Simulation summary

| Compound | Symmetry | Case | Theory | Energy of substitution [eV] |
|---|---|---|---|---|
| cubic AuRhNb6 | Pm-3, #200 | Cd_Au defect, 1 in 4 | PBEsol | 1.06 |
| rhombohedral CuCo4Ti3 | R-3m, #166 | Fe_Co defect (next to 6 Co, 3 Cu and 5 Ti), 1 in 16 | PET-OMat-S (machine-learned potential) | 0.22 |